DFT results

W(110) with 5.3 Cl per nm² on its terrace, etch step *WO2 + *Cl → WO2Cl(g) (the W is an adatom, and takes Cl from the terrace), 1.13 nm² cell by RPBE//r2SCAN+rVV10 (remark: not checked against measurements; the open-shell product is less sure) => ΔE to the separated products 3.32 eV, desorption energy of the volatile product 3.32 eV, E_des (from the most stable adsorbed form found) 3.79 eV
the reaction BF2* → BF* + F* on Mo(110) by rev-vdW-DF2 (remark: not checked against measurements) => ΔrE for separately adsorbed species -0.52 eV
the reaction NH3* + O* → NH2* + OH* on Ru(0001) precovered with 11.8 O per nm², 1.02 nm² cell by r2SCAN+rVV10//rev-vdW-DF2 (remark: not checked against measurements) => ΔrE for separately adsorbed species 0.93 eV
ring opening of adsorbed cyclo[CCCCHCHCH] to CCHCHCHCC* on Rh(211) by optB88-vdW//rev-vdW-DF2 (remark: not checked against measurements) => ΔrE for separately adsorbed species -0.44 eV
α-cristobalite SiO2(101) surface with 4.9 Si-H groups per nm², reaction Si-H* + MoCl5 → Si-Cl* + MoHCl4, 1.63 nm² supercell by HSE06-D3(BJ)//r2SCAN+rVV10 with a CCSD(T) cluster correction (remark: not checked against measurements) => energy change of reaction from isolated reactants to adsorbed products -0.99 eV, reaction energy from the separated reactants to the separated products -0.50 eV, E_des of the gaseous product 0.49 eV
reaction Mo(CH3C(CH2)(CH3)N)* → Mo* + CH3C(CH2)(CH3)N* on Si-terminated tetragonal MoSi2(112) by RPBE//rev-vdW-DF2 (remark: this method puts whole depositions too far uphill; the surface itself rearranges) => ΔrE for separately adsorbed species 0.33 eV
loss of one Si atom from adsorbed SiSiSi to the Ir(211) surface, leaving Si2* and Si* by RPBE//rev-vdW-DF2 (remark: not checked against measurements; an adsorbate's atoms are at most weakly bonded to each other) => ΔrE for separately adsorbed species 0.54 eV
CH2CCC(ads) → CH2C(ads) + C2(ads) on mixed-terminated (Ni/Si) NiSi(111) by optB88-vdW//rev-vdW-DF2 (remark: not checked against measurements) => ΔrE for separately adsorbed species 0.49 eV